Computed values

GW (G0W0 from PBEsol) predicts that α-Li2O (+2.4% biaxial strain in the (111) plane, other dimensions held) has a calculated band gap of 7.18 eV. Experimentally, unstrained Li2O (Fm-3m) has a band gap of 8.0 eV (single crystal).
PBEsol gives HfTiN2 (space group P4/mmm) a density of states within about 0.4 eV of the Fermi level of 0.395 states/eV per atom, a shear modulus (Hill average) of 182.4 GPa, a Young's modulus (Hill average) of 452.6 GPa, a highest zone-centre vibration of the computed cell of 579.1 cm⁻¹, an energy of mixing from TiN and HfN in the Fm-3m structure of 31.05 meV/atom and a Poisson's ratio (Hill average) of 0.241.